DFT results

Calculations on a vacancy–C defect pair (VN–CN) in wurtzite AlN (Cs-symmetric defect, net charge +2) with DFT (r2SCAN) yield an interatomic distance d_C–Al from the defect C, averaged over 2 adjacent Al atoms of 1.875 Å and a total spin magnetic moment of 0 μB.